Relaxed structures from a DFT study of Al substituting for Si at the Σ3 (111)[1-10] symmetric tilt grain boundary in fluorite NiSi2

They can include metastable forms and reference structures, such as a clean host or a free molecule. Learned potentials proposed many of the starting structures, and made any amorphous part.

A periodic cell (AlNi70Si139), relaxed in r2SCAN with the first 14 atoms held:
210
Lattice="9.5214 -3.2983 0 7.6171 6.5966 0 0 0 32.7343" pbc="T T T"
Si 1.904 0 1.201
Si 5.713 0 1.201
Si 9.521 0 1.201
Si 3.809 3.298 1.201
Si 7.617 3.298 1.201
Si 11.426 3.298 1.201
Si 15.234 3.298 1.201
Si 1.904 0 31.534
Si 5.713 0 31.534
Si 9.521 0 31.534
Si 3.809 3.298 31.534
Si 7.617 3.298 31.534
Si 11.426 3.298 31.534
Si 15.234 3.298 31.534
Ni 3.809 -1.098 2.081
Ni 7.617 -1.098 2.081
Ni 11.426 -1.098 2.081
Ni 5.712 2.201 2.079
Ni 9.521 2.2 2.079
Ni 13.33 2.201 2.081
Ni 7.618 5.499 2.079
Si 9.521 -2.197 2.658
Si 3.809 1.101 2.657
Si 7.616 1.101 2.657
Si 11.426 1.101 2.657
Si 5.714 4.4 2.657
Si 9.522 4.399 2.656
Si 13.33 4.399 2.66
Si 3.806 -1.105 4.311
Si 7.612 -1.104 4.311
Si 11.422 -1.104 4.311
Si 5.708 2.196 4.309
Si 9.517 2.192 4.309
Si 13.327 2.195 4.311
Si 7.616 5.493 4.309
Ni 9.518 -2.203 5.111
Ni 3.806 1.095 5.111
Ni 7.611 1.096 5.11
Ni 11.423 1.095 5.111
Ni 5.712 4.396 5.109
Ni 9.519 4.39 5.11
Ni 13.327 4.393 5.117
Si 1.901 -0.007 5.83
Si 5.709 -0.004 5.838
Si 9.516 -0.003 5.83
Si 3.808 3.295 5.83
Si 7.614 3.294 5.835
Si 11.422 3.293 5.838
Si 15.232 3.294 5.838
Si 9.515 -2.206 7.418
Si 3.802 1.091 7.417
Si 7.606 1.093 7.417
Si 11.42 1.092 7.417
Si 5.71 4.394 7.416
Si 9.517 4.385 7.417
Si 13.323 4.39 7.424
Ni 1.898 -0.015 8.175
Ni 5.704 -0.007 8.19
Ni 9.51 -0.004 8.175
Ni 3.809 3.294 8.175
Ni 7.612 3.29 8.186
Ni 11.421 3.287 8.19
Ni 15.231 3.293 8.19
Si 11.421 -1.107 8.928
Si 3.801 -1.109 8.957
Si 7.612 -1.104 8.957
Si 5.707 2.192 8.957
Si 9.516 2.19 8.957
Si 13.328 2.189 8.957
Si 7.614 5.489 8.957
Si 1.896 -0.013 10.532
Si 5.7 -0.008 10.545
Si 9.513 -0.008 10.532
Si 3.804 3.289 10.531
Si 7.61 3.288 10.539
Si 11.42 3.283 10.545
Si 15.231 3.292 10.545
Ni 11.419 -1.109 11.204
Ni 3.799 -1.112 11.261
Ni 7.609 -1.106 11.261
Ni 5.707 2.188 11.261
Ni 9.514 2.19 11.262
Ni 13.326 2.188 11.261
Ni 7.609 5.486 11.261
Si 9.521 -2.204 12.074
Si 3.796 1.092 12.074
Si 7.614 1.09 12.064
Si 11.42 1.082 12.075
Si 5.705 4.385 12.064
Si 9.513 4.391 12.064
Si 13.323 4.388 12.061
Si 3.798 -1.123 13.717
Si 7.601 -1.111 13.718
Al 11.416 -1.115 13.708
Si 5.714 2.175 13.719
Si 9.514 2.195 13.719
Si 13.328 2.186 13.718
Si 7.595 5.476 13.719
Ni 9.452 -2.245 14.316
Ni 3.855 1.047 14.316
Ni 7.621 1.087 14.296
Ni 11.421 1.151 14.317
Ni 5.699 4.368 14.296
Ni 9.502 4.392 14.296
Ni 13.32 4.383 14.291
Si 1.891 -0.006 15.159
Si 5.732 -0.028 15.177
Si 9.521 -0.015 15.16
Si 3.794 3.277 15.16
Si 7.608 3.284 15.17
Si 11.413 3.315 15.177
Si 15.198 3.267 15.177
Si 1.895 -0.021 17.559
Si 5.708 -0.017 17.573
Si 9.508 -0.012 17.56
Si 3.804 3.286 17.56
Si 7.608 3.283 17.57
Si 11.416 3.287 17.572
Si 15.222 3.28 17.572
Ni 9.512 -2.216 18.443
Ni 3.8 1.082 18.443
Ni 11.418 1.083 18.443
Ni 7.608 1.084 18.451
Ni 5.706 4.381 18.451
Ni 9.511 4.38 18.451
Ni 13.321 4.381 18.451
Si 3.798 -1.116 19.023
Si 7.61 -1.116 19.023
Si 11.417 -1.117 19.013
Si 5.702 2.182 19.022
Si 9.513 2.18 19.023
Si 13.321 2.18 19.023
Si 7.609 5.481 19.023
Si 9.518 -2.208 20.673
Si 3.804 1.091 20.673
Si 7.613 1.091 20.679
Si 11.421 1.09 20.673
Si 5.709 4.389 20.679
Si 9.517 4.389 20.679
Si 13.326 4.389 20.68
Ni 3.804 -1.107 21.478
Ni 7.613 -1.108 21.478
Ni 11.421 -1.108 21.474
Ni 5.707 2.19 21.478
Ni 9.518 2.189 21.478
Ni 13.325 2.19 21.478
Ni 7.613 5.489 21.479
Si 1.9 -0.007 22.199
Si 5.709 -0.008 22.2
Si 9.518 -0.009 22.199
Si 3.804 3.289 22.199
Si 7.613 3.29 22.199
Si 11.422 3.29 22.2
Si 15.23 3.29 22.2
Si 3.805 -1.106 23.783
Si 7.613 -1.106 23.784
Si 11.422 -1.106 23.781
Si 5.708 2.192 23.784
Si 9.518 2.192 23.784
Si 13.326 2.192 23.783
Si 7.613 5.491 23.784
Ni 1.9 -0.006 24.55
Ni 5.708 -0.007 24.551
Ni 9.517 -0.007 24.55
Ni 3.803 3.292 24.55
Ni 7.612 3.292 24.55
Ni 11.421 3.292 24.551
Ni 15.229 3.292 24.55
Si 9.515 -2.206 25.318
Si 3.803 1.093 25.318
Si 7.611 1.093 25.317
Si 11.419 1.093 25.318
Si 5.706 4.391 25.317
Si 9.515 4.391 25.317
Si 13.324 4.391 25.318
Si 1.898 -0.005 26.901
Si 5.707 -0.005 26.901
Si 9.516 -0.005 26.901
Si 3.802 3.293 26.901
Si 7.611 3.293 26.901
Si 11.42 3.293 26.901
Si 15.228 3.293 26.901
Ni 9.516 -2.204 27.623
Ni 3.803 1.094 27.624
Ni 7.612 1.094 27.623
Ni 11.42 1.094 27.623
Ni 5.707 4.393 27.623
Ni 9.516 4.393 27.623
Ni 13.324 4.393 27.624
Si 3.803 -1.105 28.425
Si 7.611 -1.105 28.425
Si 11.42 -1.105 28.425
Si 5.707 2.194 28.425
Si 9.516 2.194 28.425
Si 13.324 2.194 28.425
Si 7.611 5.492 28.425
Si 9.521 -2.197 30.078
Si 3.808 1.102 30.078
Si 7.617 1.102 30.078
Si 11.425 1.102 30.078
Si 5.712 4.4 30.078
Si 9.521 4.4 30.078
Si 13.329 4.4 30.078
Ni 3.808 -1.098 30.655
Ni 7.617 -1.098 30.655
Ni 11.425 -1.097 30.655
Ni 5.712 2.201 30.654
Ni 9.521 2.201 30.655
Ni 13.329 2.201 30.655
Ni 7.617 5.499 30.655

A periodic cell (AlNi70Si139), relaxed in r2SCAN with the first 14 atoms held:
210
Lattice="9.5214 -3.2983 0 7.6171 6.5966 0 0 0 32.7343" pbc="T T T"
Si 1.904 0 1.201
Si 5.713 0 1.201
Si 9.521 0 1.201
Si 3.809 3.298 1.201
Si 7.617 3.298 1.201
Si 11.426 3.298 1.201
Si 15.234 3.298 1.201
Si 1.904 0 31.534
Si 5.713 0 31.534
Si 9.521 0 31.534
Si 3.809 3.298 31.534
Si 7.617 3.298 31.534
Si 11.426 3.298 31.534
Si 15.234 3.298 31.534
Ni 3.809 -1.097 2.078
Ni 7.617 -1.098 2.078
Ni 11.425 -1.098 2.078
Ni 5.712 2.201 2.078
Ni 9.522 2.201 2.078
Ni 13.33 2.2 2.078
Ni 7.617 5.498 2.078
Si 9.521 -2.197 2.655
Si 3.808 1.102 2.655
Si 7.617 1.102 2.653
Si 11.426 1.101 2.655
Si 5.713 4.4 2.655
Si 9.522 4.4 2.655
Si 13.329 4.4 2.655
Si 3.805 -1.103 4.307
Si 7.614 -1.105 4.308
Si 11.421 -1.104 4.307
Si 5.708 2.194 4.307
Si 9.518 2.195 4.307
Si 13.326 2.194 4.307
Si 7.614 5.492 4.307
Ni 9.518 -2.205 5.109
Ni 3.804 1.096 5.108
Ni 7.614 1.095 5.104
Ni 11.422 1.095 5.107
Ni 5.709 4.394 5.107
Ni 9.52 4.395 5.108
Ni 13.326 4.393 5.107
Si 1.9 -0.005 5.832
Si 5.708 -0.004 5.827
Si 9.517 -0.005 5.827
Si 3.805 3.295 5.83
Si 7.614 3.294 5.827
Si 11.422 3.293 5.83
Si 15.229 3.294 5.83
Si 9.514 -2.209 7.413
Si 3.799 1.093 7.413
Si 7.61 1.092 7.409
Si 11.418 1.09 7.412
Si 5.707 4.39 7.412
Si 9.516 4.391 7.412
Si 13.322 4.391 7.412
Ni 1.898 -0.008 8.183
Ni 5.705 -0.005 8.173
Ni 9.513 -0.011 8.173
Ni 3.803 3.293 8.179
Ni 7.614 3.291 8.172
Ni 11.421 3.289 8.179
Ni 15.225 3.29 8.179
Si 3.804 -1.108 8.944
Si 7.608 -1.107 8.94
Si 11.42 -1.106 8.944
Si 5.71 2.193 8.939
Si 9.517 2.188 8.94
Si 7.61 5.488 8.944
Si 13.324 2.191 8.951
Si 1.896 -0.01 10.536
Si 5.699 -0.007 10.523
Si 9.513 -0.017 10.524
Si 3.802 3.29 10.53
Si 7.614 3.291 10.523
Si 11.418 3.285 10.53
Si 15.223 3.288 10.53
Ni 3.802 -1.113 11.247
Ni 7.599 -1.107 11.24
Ni 11.419 -1.107 11.247
Ni 5.712 2.195 11.239
Ni 9.514 2.179 11.24
Ni 7.605 5.487 11.246
Ni 13.321 2.188 11.257
Si 9.512 -2.207 12.036
Si 3.804 1.091 12.035
Si 7.609 1.089 12.048
Si 9.512 4.385 12.036
Si 11.419 1.086 12.057
Si 5.707 4.39 12.057
Si 13.319 4.388 12.057
Si 3.786 -1.117 13.723
Si 7.576 -1.108 13.69
Si 11.417 -1.127 13.724
Si 5.722 2.199 13.69
Si 9.514 2.151 13.691
Si 13.317 2.18 13.713
Si 7.61 5.487 13.723
Ni 9.466 -2.187 14.251
Ni 3.842 1.103 14.25
Ni 7.604 1.081 14.281
Ni 11.419 1.078 14.288
Ni 9.503 4.328 14.25
Ni 5.701 4.386 14.288
Ni 13.311 4.376 14.288
Al 1.892 -0.017 15.225
Si 5.696 -0.013 15.162
Si 9.509 -0.022 15.162
Si 3.799 3.272 15.16
Si 7.609 3.284 15.162
Si 11.403 3.284 15.159
Si 15.228 3.289 15.159
Si 5.706 -0.017 17.57
Si 9.509 -0.015 17.57
Si 3.803 3.282 17.568
Si 7.607 3.277 17.57
Si 11.414 3.275 17.567
Si 15.22 3.284 17.567
Si 1.895 -0.018 17.673
Ni 9.501 -2.211 18.47
Ni 3.81 1.087 18.471
Ni 7.608 1.08 18.454
Ni 11.419 1.077 18.451
Ni 5.705 4.382 18.45
Ni 9.511 4.365 18.471
Ni 13.316 4.378 18.45
Si 3.802 -1.122 19.043
Si 7.598 -1.116 19.032
Si 11.417 -1.114 19.043
Si 5.71 2.186 19.033
Si 9.514 2.17 19.034
Si 13.32 2.179 19.022
Si 7.604 5.476 19.042
Si 9.512 -2.207 20.697
Si 3.81 1.092 20.697
Si 7.613 1.088 20.685
Si 11.422 1.088 20.682
Si 5.708 4.387 20.682
Si 9.518 4.38 20.697
Si 13.325 4.386 20.682
Ni 3.803 -1.109 21.485
Ni 7.608 -1.109 21.489
Ni 11.421 -1.113 21.486
Ni 5.713 2.191 21.489
Ni 9.518 2.183 21.489
Ni 13.326 2.188 21.482
Ni 7.614 5.487 21.485
Si 1.9 -0.011 22.213
Si 5.708 -0.008 22.21
Si 9.516 -0.013 22.21
Si 3.805 3.289 22.207
Si 7.616 3.288 22.211
Si 11.423 3.286 22.207
Si 15.229 3.287 22.207
Si 3.805 -1.107 23.791
Si 7.612 -1.108 23.793
Si 11.422 -1.109 23.792
Si 5.711 2.192 23.794
Si 9.518 2.189 23.794
Si 13.327 2.19 23.789
Si 7.614 5.489 23.791
Ni 1.9 -0.008 24.561
Ni 5.707 -0.007 24.559
Ni 9.516 -0.01 24.559
Ni 3.804 3.291 24.556
Ni 7.615 3.291 24.559
Ni 11.422 3.29 24.556
Ni 15.229 3.289 24.556
Si 9.515 -2.208 25.325
Si 3.802 1.092 25.325
Si 7.611 1.091 25.324
Si 11.42 1.091 25.323
Si 5.707 4.389 25.323
Si 9.517 4.389 25.325
Si 13.325 4.39 25.323
Si 1.899 -0.006 26.907
Si 5.707 -0.006 26.908
Si 9.515 -0.007 26.908
Si 3.803 3.292 26.906
Si 7.612 3.292 26.908
Si 11.42 3.291 26.906
Si 15.228 3.292 26.906
Ni 9.516 -2.206 27.63
Ni 3.803 1.094 27.63
Ni 7.612 1.093 27.628
Ni 11.42 1.093 27.627
Ni 5.708 4.392 27.628
Ni 9.517 4.392 27.63
Ni 13.325 4.392 27.628
Si 3.804 -1.105 28.428
Si 7.612 -1.106 28.428
Si 11.419 -1.105 28.428
Si 5.708 2.193 28.428
Si 9.516 2.192 28.428
Si 13.325 2.193 28.428
Si 7.612 5.49 28.428
Si 9.521 -2.197 30.081
Si 3.808 1.101 30.081
Si 7.617 1.101 30.081
Si 11.425 1.102 30.081
Si 5.712 4.399 30.081
Si 9.521 4.4 30.081
Si 13.33 4.399 30.081
Ni 3.808 -1.098 30.656
Ni 7.617 -1.098 30.657
Ni 11.425 -1.097 30.656
Ni 5.713 2.2 30.657
Ni 9.521 2.2 30.657
Ni 13.33 2.2 30.656
Ni 7.617 5.499 30.657

A slab (AlNi70Si139), relaxed in r2SCAN with the first 14 atoms held:
210
Lattice="9.5214 -3.2983 0 7.6171 6.5966 0 0 0 43.03" pbc="T T F"
Si 1.901 0.006 20.323
Si 5.709 0.006 20.323
Si 9.518 0.006 20.323
Si 13.326 0.006 20.323
Si 7.613 3.304 20.323
Si 11.422 3.304 20.323
Si 15.231 3.304 20.323
Si 1.901 0.006 22.709
Si 5.709 0.006 22.709
Si 9.518 0.006 22.709
Si 13.326 0.006 22.709
Si 7.613 3.304 22.709
Si 11.422 3.304 22.709
Si 15.231 3.304 22.709
Si 1.919 0.014 6.491
Si 5.728 0.014 6.491
Si 9.536 0.014 6.491
Si 13.345 0.014 6.491
Si 7.632 3.313 6.491
Si 11.441 3.313 6.491
Si 15.249 3.313 6.491
Ni 9.535 -2.183 7.198
Ni 3.822 1.115 7.198
Ni 7.631 1.115 7.198
Ni 11.439 1.115 7.198
Ni 5.726 4.413 7.198
Ni 9.535 4.413 7.198
Ni 13.343 4.413 7.198
Si 3.822 -1.083 7.89
Si 7.631 -1.083 7.89
Si 11.439 -1.083 7.89
Si 5.727 2.215 7.89
Si 9.535 2.215 7.89
Si 13.344 2.215 7.89
Si 7.631 5.513 7.89
Si 9.533 -2.187 9.479
Si 3.82 1.111 9.479
Si 7.628 1.111 9.479
Si 11.437 1.111 9.479
Si 5.724 4.409 9.479
Si 9.533 4.409 9.479
Si 13.341 4.409 9.479
Ni 3.82 -1.088 10.261
Ni 7.628 -1.088 10.261
Ni 11.437 -1.088 10.261
Ni 5.724 2.21 10.261
Ni 9.533 2.21 10.261
Ni 13.341 2.21 10.261
Ni 7.628 5.509 10.261
Si 1.914 0.011 11.031
Si 5.723 0.011 11.031
Si 9.531 0.011 11.031
Si 13.34 0.011 11.031
Si 7.627 3.31 11.031
Si 11.436 3.31 11.031
Si 15.244 3.31 11.031
Si 3.813 -1.09 12.584
Si 7.622 -1.09 12.584
Si 11.43 -1.09 12.584
Si 5.717 2.208 12.584
Si 9.526 2.208 12.584
Si 13.335 2.208 12.584
Si 7.622 5.506 12.584
Ni 1.909 0.01 13.362
Ni 5.717 0.01 13.362
Ni 9.526 0.01 13.362
Ni 13.334 0.01 13.362
Ni 7.622 3.308 13.362
Ni 11.43 3.308 13.362
Ni 15.239 3.308 13.362
Si 9.525 -2.189 14.132
Si 3.812 1.109 14.132
Si 7.621 1.109 14.132
Si 11.429 1.11 14.132
Si 5.717 4.408 14.132
Si 9.525 4.408 14.132
Si 13.334 4.408 14.132
Si 1.902 0.007 15.707
Si 5.711 0.007 15.707
Si 9.52 0.007 15.707
Si 13.328 0.007 15.707
Si 7.615 3.305 15.707
Si 11.424 3.306 15.707
Si 15.232 3.305 15.707
Ni 9.519 -2.192 16.435
Ni 3.806 1.107 16.435
Ni 7.614 1.106 16.435
Ni 11.423 1.107 16.435
Ni 5.71 4.405 16.435
Ni 9.519 4.405 16.435
Ni 13.327 4.405 16.435
Si 3.806 -1.091 17.224
Si 7.615 -1.091 17.224
Si 11.423 -1.091 17.224
Si 5.711 2.207 17.224
Si 9.519 2.207 17.224
Si 13.328 2.207 17.224
Si 7.615 5.505 17.224
Si 9.518 -2.196 18.885
Si 3.805 1.102 18.885
Si 7.614 1.102 18.885
Si 11.422 1.103 18.884
Si 5.709 4.401 18.885
Si 9.518 4.401 18.885
Si 13.327 4.401 18.885
Ni 3.806 -1.096 19.45
Ni 7.614 -1.096 19.45
Ni 11.423 -1.096 19.45
Ni 5.71 2.203 19.45
Ni 9.518 2.202 19.45
Ni 13.327 2.203 19.45
Ni 7.614 5.501 19.45
Ni 3.807 -1.095 23.582
Ni 7.614 -1.096 23.583
Ni 11.422 -1.097 23.582
Ni 5.709 2.203 23.582
Ni 9.518 2.203 23.583
Ni 13.327 2.203 23.583
Ni 7.614 5.501 23.583
Si 9.518 -2.196 24.148
Si 3.805 1.103 24.148
Si 7.613 1.103 24.145
Si 11.422 1.102 24.145
Si 5.709 4.401 24.148
Si 9.519 4.401 24.145
Si 13.327 4.401 24.147
Si 3.806 -1.089 25.808
Si 7.612 -1.089 25.808
Si 11.42 -1.092 25.808
Si 5.706 2.21 25.808
Si 9.516 2.209 25.808
Si 13.324 2.208 25.809
Si 7.613 5.507 25.809
Ni 9.515 -2.191 26.599
Ni 3.803 1.108 26.6
Ni 7.609 1.111 26.594
Ni 11.42 1.105 26.595
Ni 5.707 4.408 26.599
Ni 9.52 4.408 26.594
Ni 13.326 4.407 26.599
Si 1.9 0.01 27.327
Si 5.707 0.009 27.327
Si 9.513 0.01 27.321
Si 13.325 0.009 27.327
Si 7.615 3.31 27.321
Si 11.422 3.304 27.321
Si 15.229 3.307 27.329
Si 9.519 -2.186 28.902
Si 3.807 1.112 28.906
Si 7.61 1.117 28.897
Si 11.423 1.104 28.897
Si 5.713 4.411 28.902
Si 9.527 4.413 28.897
Si 13.328 4.409 28.902
Ni 1.904 0.014 29.672
Ni 5.71 0.012 29.671
Ni 9.509 0.014 29.662
Ni 13.33 0.011 29.671
Ni 7.623 3.319 29.662
Ni 11.428 3.3 29.662
Ni 15.233 3.31 29.676
Si 3.807 -1.095 30.449
Si 11.418 -1.084 30.449
Si 5.719 2.213 30.449
Si 9.52 2.21 30.446
Si 7.608 -1.086 30.454
Si 13.33 2.202 30.454
Si 7.622 5.514 30.453
Si 1.918 0.024 32.012
Si 5.7 0.018 32.012
Si 9.5 0.02 31.994
Si 3.815 3.297 32.011
Si 7.638 3.33 31.994
Si 11.435 3.288 31.994
Si 15.237 3.311 32.006
Ni 3.808 -1.141 32.755
Ni 7.604 -1.089 32.77
Ni 11.382 -1.054 32.755
Ni 5.767 2.237 32.755
Ni 9.525 2.213 32.764
Ni 13.344 2.199 32.77
Ni 7.626 5.527 32.769
Si 9.517 -2.175 33.552
Al 3.812 1.114 33.58
Si 7.626 1.111 33.55
Si 11.427 1.119 33.55
Si 5.729 4.413 33.551
Si 9.52 4.408 33.55
Si 13.328 4.399 33.552
Si 3.813 -1.076 35.138
Si 7.62 -1.082 35.137
Si 11.435 -1.084 35.138
Si 5.713 2.214 35.137
Si 9.526 2.217 35.133
Si 13.337 2.215 35.137
Si 7.622 5.518 35.137
Ni 9.524 -2.18 35.834
Ni 7.625 1.114 35.831
Ni 11.43 1.121 35.831
Ni 5.719 4.417 35.834
Ni 9.521 4.413 35.831
Ni 13.335 4.413 35.834
Ni 3.813 1.117 35.937
Si 1.904 0.013 36.542
Si 5.723 0.013 36.542
Si 9.533 0.015 36.534
Si 13.335 0.022 36.544
Si 7.617 3.309 36.533
Si 11.429 3.321 36.533
Si 15.24 3.314 36.539

A slab (AlNi70Si139), relaxed in r2SCAN with the first 14 atoms held:
210
Lattice="9.5214 -3.2983 0 7.6171 6.5966 0 0 0 43.03" pbc="T T F"
Si 1.901 0.006 20.323
Si 5.709 0.006 20.323
Si 9.518 0.006 20.323
Si 13.326 0.006 20.323
Si 7.613 3.304 20.323
Si 11.422 3.304 20.323
Si 15.231 3.304 20.323
Si 1.901 0.006 22.709
Si 5.709 0.006 22.709
Si 9.518 0.006 22.709
Si 13.326 0.006 22.709
Si 7.613 3.304 22.709
Si 11.422 3.304 22.709
Si 15.231 3.304 22.709
Si 1.919 0.014 6.489
Si 5.727 0.014 6.489
Si 9.536 0.014 6.489
Si 13.344 0.014 6.489
Si 7.631 3.313 6.489
Si 11.44 3.313 6.489
Si 15.248 3.313 6.489
Ni 9.534 -2.183 7.196
Ni 3.821 1.115 7.196
Ni 7.63 1.115 7.196
Ni 11.438 1.115 7.196
Ni 5.726 4.413 7.196
Ni 9.534 4.413 7.196
Ni 13.343 4.413 7.196
Si 3.822 -1.083 7.888
Si 7.63 -1.083 7.888
Si 11.439 -1.083 7.888
Si 5.726 2.215 7.888
Si 9.535 2.215 7.888
Si 13.343 2.215 7.888
Si 7.63 5.513 7.888
Si 9.532 -2.187 9.477
Si 3.819 1.111 9.477
Si 7.628 1.111 9.477
Si 11.436 1.111 9.477
Si 5.723 4.409 9.477
Si 9.532 4.409 9.477
Si 13.341 4.409 9.477
Ni 3.819 -1.088 10.26
Ni 7.628 -1.088 10.26
Ni 11.436 -1.088 10.259
Ni 5.723 2.21 10.26
Ni 9.532 2.21 10.26
Ni 13.34 2.21 10.26
Ni 7.628 5.509 10.26
Si 1.914 0.011 11.03
Si 5.722 0.011 11.03
Si 9.531 0.011 11.03
Si 13.339 0.011 11.03
Si 7.627 3.309 11.03
Si 11.435 3.309 11.03
Si 15.243 3.309 11.03
Si 3.813 -1.09 12.583
Si 7.621 -1.09 12.583
Si 11.43 -1.09 12.583
Si 5.717 2.208 12.583
Si 9.525 2.208 12.583
Si 13.334 2.208 12.583
Si 7.621 5.506 12.583
Ni 1.908 0.01 13.362
Ni 5.717 0.01 13.362
Ni 9.525 0.01 13.362
Ni 13.334 0.01 13.362
Ni 7.621 3.308 13.362
Ni 11.43 3.308 13.362
Ni 15.238 3.308 13.362
Si 9.525 -2.189 14.132
Si 3.812 1.109 14.132
Si 7.62 1.109 14.132
Si 11.429 1.109 14.132
Si 5.716 4.408 14.132
Si 9.525 4.408 14.132
Si 13.333 4.408 14.132
Si 1.902 0.007 15.707
Si 5.711 0.007 15.707
Si 9.519 0.007 15.707
Si 13.328 0.007 15.707
Si 7.615 3.305 15.707
Si 11.424 3.305 15.707
Si 15.232 3.305 15.707
Ni 9.519 -2.192 16.436
Ni 3.806 1.107 16.436
Ni 7.614 1.106 16.436
Ni 11.423 1.106 16.436
Ni 5.71 4.405 16.436
Ni 9.519 4.405 16.436
Ni 13.327 4.405 16.436
Si 3.806 -1.091 17.225
Si 7.615 -1.091 17.225
Si 11.423 -1.091 17.225
Si 5.71 2.207 17.225
Si 9.519 2.207 17.225
Si 13.328 2.207 17.225
Si 7.615 5.505 17.225
Si 9.518 -2.196 18.885
Si 3.805 1.102 18.885
Si 7.614 1.102 18.885
Si 11.422 1.103 18.885
Si 5.709 4.401 18.885
Si 9.518 4.401 18.885
Si 13.327 4.401 18.885
Ni 3.806 -1.096 19.45
Ni 7.614 -1.096 19.451
Ni 11.423 -1.096 19.451
Ni 5.71 2.202 19.45
Ni 9.518 2.203 19.451
Ni 13.327 2.203 19.45
Ni 7.614 5.501 19.45
Ni 3.806 -1.096 23.583
Ni 7.614 -1.096 23.583
Ni 11.423 -1.095 23.583
Ni 5.709 2.203 23.581
Ni 9.518 2.202 23.581
Ni 13.327 2.203 23.583
Ni 7.615 5.501 23.581
Si 9.518 -2.195 24.146
Si 3.805 1.103 24.146
Si 7.613 1.103 24.145
Si 11.422 1.103 24.146
Si 5.71 4.402 24.145
Si 9.518 4.4 24.145
Si 13.327 4.401 24.148
Si 3.804 -1.09 25.809
Si 7.611 -1.089 25.809
Si 11.42 -1.089 25.809
Si 5.705 2.211 25.807
Si 9.515 2.206 25.807
Si 13.325 2.21 25.809
Si 7.614 5.508 25.807
Ni 9.515 -2.189 26.598
Ni 3.802 1.108 26.598
Ni 7.607 1.111 26.594
Ni 11.42 1.109 26.598
Ni 5.71 4.41 26.594
Ni 9.516 4.403 26.594
Ni 13.324 4.407 26.602
Si 1.899 0.006 27.32
Si 5.707 0.01 27.328
Si 9.513 0.012 27.32
Si 13.328 0.011 27.32
Si 7.612 3.308 27.326
Si 11.42 3.307 27.328
Si 15.229 3.308 27.328
Si 9.519 -2.185 28.901
Si 3.805 1.111 28.901
Si 7.609 1.114 28.898
Si 11.424 1.111 28.901
Si 5.715 4.414 28.898
Si 9.52 4.404 28.898
Si 13.328 4.41 28.905
Ni 1.901 0.002 29.659
Ni 5.708 0.012 29.675
Ni 9.512 0.018 29.66
Ni 13.337 0.016 29.659
Ni 7.615 3.31 29.674
Ni 11.425 3.308 29.676
Ni 15.233 3.313 29.675
Si 11.424 -1.088 30.418
Si 3.804 -1.09 30.455
Si 7.615 -1.085 30.455
Si 5.71 2.211 30.455
Si 9.519 2.209 30.455
Si 13.331 2.209 30.455
Si 7.616 5.508 30.455
Si 1.905 0.011 31.997
Si 5.71 0.015 32.011
Si 9.523 0.016 31.997
Si 13.335 0.013 31.997
Si 7.619 3.312 32.008
Si 11.429 3.307 32.011
Si 15.24 3.315 32.011
Ni 11.428 -1.086 32.702
Ni 3.81 -1.087 32.776
Ni 7.619 -1.084 32.776
Ni 5.717 2.21 32.777
Ni 9.526 2.216 32.778
Ni 13.335 2.212 32.776
Ni 7.617 5.511 32.778
Si 9.533 -2.178 33.574
Si 3.8 1.118 33.574
Si 7.625 1.112 33.564
Si 11.429 1.101 33.574
Si 5.712 4.406 33.564
Si 9.521 4.417 33.565
Si 13.333 4.411 33.56
Al 11.429 -1.082 35.14
Si 3.813 -1.086 35.151
Si 7.616 -1.078 35.151
Si 5.727 2.206 35.151
Si 9.531 2.232 35.152
Si 13.338 2.221 35.151
Si 7.606 5.514 35.151
Ni 7.638 1.12 35.846
Ni 5.71 4.399 35.846
Ni 9.514 4.43 35.846
Ni 13.334 4.416 35.839
Ni 9.475 -2.204 35.868
Ni 3.857 1.087 35.868
Ni 11.433 1.171 35.868
Si 1.904 0.02 36.525
Si 9.531 0.019 36.524
Si 13.334 0.011 36.523
Si 7.622 3.315 36.544
Si 5.744 0.006 36.554
Si 11.426 3.343 36.554
Si 15.217 3.297 36.554
